Calculations on CrMnHfO₆ in P312 with MACE-MPA-0 (machine-learned potential) yield an average volume per atom of 11 A^3/atom.